{"formula": "gas-phase dissociative electron attachment e⁻ + SeMe(SH) → Se(SH)⁻ + CH3", "xc": "CCSD(T)//ωB97X-D3(BJ)", "remark": "not checked against measurements", "0 K thermochemical threshold energy [eV]": 0.40}